Calculated properties

Task: estimate the MACE-MPA-0 (machine-learned potential) result for LuScTa2O8 [No. 5] (-3% biaxial strain in the (001) plane, other dimensions held).
Answer: energy relative to the unstrained cell 25.56 meV/atom and mean in-plane stress, positive in tension -12.70 GPa